Calculated properties

barium indium niobium nitride BaInNb₂N₅ [P2₁2₁2₁, orthorhombic] by DFT (r2SCAN) → net spin moment 0.0 μB/atom
vanadium thallium hydride VTlH [Pmm2, orthorhombic] by DFT (r2SCAN) → net spin moment 0.0 μB/atom
molybdenum nickel silicide MoNi₂Si₂ [Pbca, orthorhombic] by DFT (r2SCAN) → net spin moment 0.0 μB/atom